PBE0@PBE gives Pb2SbBr (P3m1) a calculated bandgap energy of 1.15 eV.